Simulation summary

interstitial O at the coincidence interface of C54 TiSi2(001) with bcc Ta(110), 1 solute atom per 1.18 nm², 6:15 surface cell match, 10.7° rotation, Ta strained by 1.6% and 0.2%, a < b < c setting by r2SCAN (remark: not checked against measurements; an idealized interface, with no sites tried inside the Ta) => segregation energy at the most stable site, relative to an interstitial site in bulk TiSi2 (negative = favourable) -2.82 eV